Calculated properties

When Hf8Al (I4/mmm) is calculated with r2SCAN, the volume-normalized absorption cross section of a small nanosphere in water (400–700 nm) is 18 μm²/μm³ and the volume-normalized absorption cross section of a small nanosphere in water (700–1350 nm) is 4.4 μm²/μm³. We ran r2SCAN+U on CsBe2VF8 (R-3) and found that its me* (DOS) is 21 m₀, its conduction-band effective DOS at 300 K is 2.4e+21 cm^-3, its gap to the next-higher conduction band in the same spin channel is 2.24 eV, its separation between the spin-up and spin-down conduction band minima is 1.29 eV, its valence-band hole effective mass is 35 m₀ and its hole density-of-states effective mass is 19 m₀. When monoclinic InAu2CuO6 (#15) is calculated with r2SCAN+U+rVV10, the principal EFG component Vzz at the Cu site is -13.4 ×10²¹ V/m², the quadrupole asymmetry parameter for copper is 0.14, the size of the Cu NMR quadrupolar coupling CQ is 71.4 MHz, the highest ν_NQR(Cu) is 35.8 MHz, the principal EFG component Vzz at the In site is 19.4 ×10²¹ V/m² and the quadrupole asymmetry parameter for indium is 0.28. When tetragonal PtCoFe4Si2 (#115) is calculated with r2SCAN, the Fe 3d partial density of states at the Fermi level per eV per Fe atom is 0.17, the Co 3d partial density of states at the Fermi level per eV per Co atom is 0.14, the Pt 5d partial density of states at the Fermi level per eV per Pt atom is 0.14 and the Si 3p partial density of states at the Fermi level per eV per Si atom is 0.20. We ran r2SCAN+U on rhombohedral Fe3WP6O24 (#146) and found that its Drude plasma frequency is 0.63 eV, its vF,rms is 1.11 ×10⁵ m/s, its ρλ is 152 ×10⁻¹⁶ Ω m², its plasma frequency along the direction where it is lowest is 0.29 eV, its largest principal value of ωp is 1.00 eV and its product of resistivity and electron mean free path along the most favourable axis is 61.6 ×10⁻¹⁶ Ω m². When rhombohedral TaZr3C2N2 (#166) is calculated with r2SCAN, the imaginary dielectric function ε2 (interband only) at 0.5 eV is 79, the imaginary dielectric function ε2 (interband only) at 0.75 eV is 26, the imaginary dielectric function ε2 (interband only) at 1 eV is 10, the imaginary dielectric function ε2 (interband only) at 1.25 eV is 5.0, the imaginary dielectric function ε2 (interband only) at 1.5 eV is 2.8 and the imaginary dielectric function ε2 (interband only) at 2 eV is 2.3. When monoclinic CoNi3Te8 (#12) is calculated with r2SCAN+rVV10, the V/N is 22.7 Å^3/atom. We ran r2SCAN on Mg6AuSn (P4/mmm) and found that its bulk modulus B is 55 GPa.